{"compound": "Ru(0001) surface with a 1/4 ML p(2×2) oxygen adlayer in hcp hollow sites", "system": "surface Ru atom (bonded to 9 Ru, and to N of the adsorbate; 1.2 Å below the adsorbate-free surface's top heavy atom) beside reacted N2O (split into N2 (on Ru) and O (on Ru)), adsorbed at a surface density of 0.99 × 10¹⁴ per cm²", "method": "r2SCAN+rVV10", "remark": "other products may be lower", "min. Ru-Ru bond distance [Å]": 2.61, "length of the longest ruthenium–ruthenium bond [Å]": 2.73, "Ru(surface)-N(adsorbate) bond distance [Å]": 1.99}